Simulation summary

crystal  space group  functional  computed E$_g$^dir [eV]
BaNbF6  C2/m  HSE06  2.29
Bi6NpO12  R-3  HSE06  3.17